DFT results

At the DFT (r2SCAN) level, double perovskite Ba2MgUO6 ((111) plane strained biaxially by +2%) shows a lowest optical phonon at the zone centre (negative if imaginary) of -48.70 cm⁻¹, a mean electronic relative permittivity of 4.037, a long-wavelength refractive index (mean over directions) of 2.009 and a birefringence (extraordinary less ordinary index) of -0.008.
At the HISS level, B2 CoGa (Pm-3m) (at 5 GPa) shows a density of states within about 0.2 eV of the Fermi level of 0.235 states/eV per atom and a mean Fermi velocity of 3.893 10⁵ m/s.
According to AM05, CaAl2Te4 (I422) has a hole mass (harmonic mean over directions) of 0.486 m_e.
According to GLLB-SC, CdZn5Se4Te2 (P31m) ((0001) plane strained biaxially by +1.6%) has a mean electron effective mass of 0.11 m_e.
According to BEEF-vdW, Sr4In3Al (Pmm2) has a volume of 35 Å³/atom.
According to HSE06+BSE, Sc2Ti2O7 (Fd-3m) has a refractive index at 589 nm with excitons of 2.423.
At the PET-OMAD-S (machine-learned potential) level, Sn2C7Si (Cm) shows a bulk modulus of 195 GPa.
At the r²SCAN+D3(BJ) level, C6H5NO3 (P2_1/m) shows a mean electron effective mass of 2.26 m_e.